{"formula": "SnZrSe4", "case": "2D sheet", "xc": "PBEsol", "average nearest-neighbor distance [Å]": 2.685, "geometric thickness (center to center of the outermost atoms) [Å]": 3.199, "a [Å]": 3.716, "unit cell dimension b [Å]": 6.685, "avg. NN distance at the Zr site (6 neighbors) [Å]": 2.688}
{"formula": "Pb6S5Se", "sg": "#164", "case": "+4.5% biaxial strain in the (0001) plane, other dimensions held", "xc": "PBE", "average nearest-neighbor distance [Å]": 3.106, "smallest first-neighbour distance of selenium [Å]": 3.174, "longest Se bond length in the first coordination shell [Å]": 3.174}